amorphous SiO2 with 4.1 OH/nm², reaction O-H* + Ru(tmm)(CO)3 → O-Ru(CO)3(tmm·H)* (Ru(tmm)(CO)3 = tricarbonyl(trimethylenemethane)ruthenium) at a full inhibitor layer of acetic acid (bound by AcOH + OH* → C2H3O2* + H2O; 3.4 per nm²), less one molecule per cell,, 1.45 nm² cell, gas at 10 Pa by transition-state theory on rev-vdW-DF2//r2SCAN+rVV10 (remark: not checked against measurements; one patch of a glass that a learned potential made; the slab has a lower form; with estimated vibrations) -> Arrhenius activation energy Ea with the adsorbed state as initial state, T = 250 °C 1.23 eV, log10 of the surface reaction rate constant relative to the adsorbed state, k in s⁻¹, T = 250 °C 0.6, log10 of the reverse rate constant in s⁻¹ at 250 °C 3.7, log10 of the gross forward rate per site in s⁻¹ at 250 °C, not corrected for the reverse reaction -8.8